* IBr3Cl2 (space group C2/c, No. 15): r2SCAN+rVV10 unsigned quadrupole coupling constant (QCC) of Cl 39.1 MHz, highest Cl NQR frequency 22.1 MHz